Computed values

Calculations on Mn₃CoSe₄ in P4̄3m with MACE-MPA-0 (machine-learned potential) (remark: not the ground state) yield a bulk modulus of 13 GPa. With HSE, we obtain for Mg₃Pd₃Ga₂(110) surface in Cmcm (film thickness 7.7 Å) a work function φ of 3.87 eV. Calculations on Y2Sc4Al3InN10 in C2/m with r²SCAN (remark: doubtful) yield an electron effective mass of 0.49 m_0. With DFT-LDA, we obtain for KO(110) surface in Cmce (film thickness 9.6 Å) an ionization potential of 2.43 eV. Calculations on neutral antisite scandium on the ruthenium sublattice (ScRu) in Sc₃RuPd₂ in P4/mmm (supercell size: 24 atoms, reference: pure elements) with GGA-PBEsol yield a defect formation enthalpy ΔH_f of 2.39 eV. With GGA-PBEsol, we obtain for Rb₂ReI₆ in Fm3̄m (remark: not the ground state; without LO-TO splitting) a highest Γ-point phonon frequency of 164 cm^-1. With r2SCAN+SOC, we obtain for platinum-site tin (Sn_Pt) in Cr3Si-type V₃Pt (1 of 8 replaced) (remark: doubtful: it includes the strain energy of another functional's geometry) a substitutional energy of 1.60 eV. Calculations on antimony-site arsenic (AsSb) in enargite-type Cu₃SbS₄ (1 of 4 replaced) with HSE (remark: doubtful: it includes the strain energy of another functional's geometry) yield a substitutional energy of 0.19 eV. Calculations on a neutral vacancy on the zinc sublattice (VZn) (8-fold site) in Y₃Pt₂Zn₉ in C2/m (supercell size: 28 atoms, reference: pure elements) with GGA-PBEsol (remark: doubtful: it relaxed to a cell whose proportions differ from the given one's by over 8%) yield a defect formation enthalpy ΔH_f of 1.42 eV. With HSE, we obtain for niobium-site tantalum (TaNb) in Sr₃Nb₂O₇ in I4/mmm (1 of 4 replaced) a DOS within ~0.4 eV of E_F of 0.196 states/eV per atom. Calculations on Mn substituting for Ti in Heusler TiCo2Al in Fm-3m (1 in 8) with GGA-PBEsol yield a substitutional energy of 1.16 eV. Calculations on InGa₄Al₃P₈ in P4̄2m with GGA-PBEsol yield a calculated largest eigenvalue gap in the neighborhood of the Fermi level of 1.459 eV and a calculated energy gap between occupied and unoccupied states of 1.459 eV.